Calculated properties

We ran SOGGA on MgZrPdIn in F-43m and found that its electronic density of states near the Fermi level (within about 0.4 eV) is 0.411 states/eV per atom.
When MgAuO$_2$ in Cmmm is calculated with MS0, the electronic density of states near the Fermi level (within about 0.4 eV) is 0.238 states/eV per atom.